| compound | system | method | shortest bond length from Ni to the ligand's carboxyl O [Å] | longest bond length from Ni to the ligand's carboxyl O [Å] | bond length from Ni to the ligand's alcohol OH [Å] | shortest bond length from Ni to water [Å] | longest bond length from Ni to water [Å] |
|---|---|---|---|---|---|---|---|
| water-solvated [Ni(C₆H₆O₇)(H₂O)₃] complex | octahedral, triplet, ligand bound by 1 alcohol OH and 2 carboxyl O, protonated at carboxyl O and coordinated alcohol O; ligand, in any protonation state: citrate | B3LYP-D4/C-PCM with no outer waters | 2.018 | 2.038 | 2.086 | 2.098 | 2.106 |